DFT results

According to rev-vdW-DF2, atomic I adsorbed on Ni/Si-terminated NiSi(111) precovered with 6.0 I per nm² (1.16 nm² cell) (remark: the surface itself rearranges; the layer rearranges into a higher form than its reference, and a lower one may exist) has a minimum bond length from adsorbed-species iodine to surface silicon of 2.61 Å and a minimum bond length from adsorbed-species iodine to surface nickel of 2.68 Å.